Simulation summary

With r²SCAN, we obtain for AcS$_2$ (No. 127) a density of 6.29 g/cm³, an energy above competing phases of 8 meV/atom and a cohesive energy of 5.30 eV/atom.